Computed values

DFT-PBEsol predicts that CoNiCu (I4mm) has a density of states within about 0.2 eV of the Fermi energy of 0.920 states/eV per atom, an average vF of 3.103 10⁵ m/s, a spin polarization near the Fermi level of -64.64 % and a largest atomic spin magnetic moment of 1.731 μ_B.
rSCAN predicts that Bi2TiAlO6 (I4/m) (remark: doubtful) has a density of states within about 0.2 eV of the Fermi energy of 0.337 states/eV per atom.
vdW-DF-C09 predicts that CrVS4 (P-6m2) (shear strain of +6.75% between the [11-20] and [0001] directions) has a density of states within about 0.2 eV of the Fermi energy of 0.463 states/eV per atom, a spin polarization near the Fermi level of -12.58 %, a largest atomic spin magnetic moment of 0.326 μ_B, a strain energy per atom of 3.790 meV/atom and a tangential stress of 0.871 GPa.
DFT-PBE predicts that TaVRe (Imma) (in the HfVRe lattice) has a density of states within about 0.2 eV of the Fermi energy of 0.921 states/eV per atom.
DFT (LDA) predicts that Ti4InAlN2 (P-6m2) has a density of states within about 0.2 eV of the Fermi energy of 0.503 states/eV per atom.
DFT-r2SCAN gives Nb3CrN4 (C2/m) (remark: not the ground state) a density of states within about 0.2 eV of the Fermi energy of 0.403 states/eV per atom, a spin polarization near the Fermi level of 10.58 % and a largest atomic spin magnetic moment of 2.228 μ_B.
DFT (LDA) gives SnReSe4 (P2/m) a density of states within about 0.2 eV of the Fermi energy of 0.781 states/eV per atom, a spin polarization near the Fermi level of 10.77 % and a largest atomic spin magnetic moment of 0.336 μ_B.
DFT-PBE predicts that AuS (F-43m) has a density of states within about 0.2 eV of the Fermi energy of 0.761 states/eV per atom, an average vF of 5.575 10⁵ m/s, a Voigt–Reuss–Hill shear modulus of 4.07 GPa, a polycrystalline Young's modulus (Hill) of 11.96 GPa, a polycrystalline Poisson's ratio ν (Hill average) of 0.471 and an aggregate compressional wave velocity VP of 2.976 km/s.